{"formula": "YInAl2N4", "sg": "I-4", "xc": "TPSS", "me* [m₀]": 0.24}
{"formula": "Mg4ZnS4Te", "sg": "Imm2", "xc": "GAM", "me* [m₀]": 0.27}
{"formula": "Ag4SSe", "sg": "P4mm", "xc": "r²SCAN+D3(BJ)", "me* [m₀]": 0.20}
{"formula": "B2NP", "sg": "Pmc2_1", "xc": "HSE06", "remark": "doubtful", "me* [m₀]": 0.36}
{"formula": "SrGe2Se3", "sg": "P-3m1", "xc": "SCAN", "me* [m₀]": 0.20}
{"formula": "Ag3AuSe2", "sg": "R-3m", "xc": "MS1", "me* [m₀]": 0.39}
{"formula": "Ca2Zr2PbGeO10", "sg": "P1", "xc": "LDA", "me* [m₀]": 0.73}
{"formula": "scheelite-type YAsO4", "xc": "AK13", "me* [m₀]": 1.18}
{"formula": "SrMgNI", "sg": "P-3m1", "xc": "TM", "me* [m₀]": 0.21}
{"formula": "NaLi3Be2Te4", "sg": "Cm", "xc": "r²SCAN+rVV10", "me* [m₀]": 0.66}
{"formula": "NaMg4PAs2", "sg": "P4/mmm", "xc": "PBEsol", "me* [m₀]": 0.38}
{"formula": "Te2P2Se", "sg": "R-3m", "xc": "SCAN", "remark": "doubtful: the gap is so narrow that the bands may be inverted", "me* [m₀]": 0.07}
{"formula": "NaHg2GaTe4", "sg": "I-42m", "xc": "HLE17", "me* [m₀]": 0.09}
{"formula": "HfGe4SiN8", "sg": "R3m", "xc": "mBJ", "me* [m₀]": 0.26}
{"formula": "BaSrSTe", "sg": "R3m", "xc": "r2SCAN", "me* [m₀]": 0.41}
{"formula": "RuTeSe", "sg": "Pmn2_1", "xc": "PBEsol", "remark": "doubtful", "me* [m₀]": 0.74}